We ran PET-OMat-S (machine-learned potential) on a V_Ta⁰ center (next to 12 Fe, 3 Mg and 1 Ta) in Fe8Ta3Mg (space group P3m1) (36 atoms per supercell, pure elements as reference) and found that its ΔEf is 3.18 eV. When a neutral Si vacancy in Sr3Pd3Si (space group P-1) (28-atom cell, from the pure elements) is calculated with r2SCAN+D3(BJ)-ATM, the ΔEf is 2.01 eV. We ran r2SCAN+rVV10 on a neutral Fe-on-Mn antisite (next to 2 Cr, 4 Fe and 6 Mn) in CrMn5Fe2 (space group I4/mmm) (32-atom cell, from the pure elements) (remark: doubtful: it includes the strain energy of another functional's geometry) and found that its ΔEf is -0.27 eV. We ran PET-OMat-S+D3(BJ) (machine-learned potential) on an As_i⁰ center in AsS (space group P2_12_12_1) (supercell size: 32 atoms, chemical potential limit: As-rich) and found that its ΔEf is 0.70 eV. We ran PET-OMat-S (machine-learned potential) on a neutral In vacancy (site 3 of 4) in In4Al4P7As (space group Pm) (32-atom cell, from the pure elements) and found that its ΔEf is 3.32 eV. We ran DFT (PBEsol) on a V_Al⁰ center in Sn2AlZr5 (space group C2/c) (32 atoms per supercell, pure elements as reference) and found that its ΔEf is 3.58 eV. We ran DFT (PBEsol) on a V_Ti⁰ center (13-fold site) in In2FeTi6 (space group P-62m) (27 atoms per supercell, pure elements as reference) and found that its ΔEf is 1.97 eV. We ran hybrid DFT (HSE06) on a neutral Se vacancy (site 1 of 3) in a sheet of ZrSnSe4 (36-atom cell, from the pure elements) (remark: doubtful: it includes the strain energy of another functional's geometry) and found that its ΔEf is 3.18 eV. When a V_Zr⁰ center (11-fold site) in PdZr6Te2 (space group P31m) (27 atoms per supercell, pure elements as reference) is calculated with DFT (r2SCAN), the ΔEf is 1.84 eV. When a V_K⁰ center (site 2 of 2) in TlK2SbCl6 (space group R3) (30 atoms per supercell, pure elements as reference) is calculated with PET-OMat-S+D3(BJ) (machine-learned potential), the ΔEf is 3.98 eV. When a neutral Mn vacancy in ZrMnRh2 (space group P4/mmm) (32-atom cell, from the pure elements) is calculated with MACE-MPA-0 (machine-learned potential) (remark: not the ground state), the ΔEf is 1.73 eV. When a Vac_Ti⁰ center (16-fold site) in V9Ti4 (space group R-3m) (supercell size: 52 atoms, chemical potential limit: Ti-rich) is calculated with DFT (r2SCAN), the ΔEf is 4.04 eV.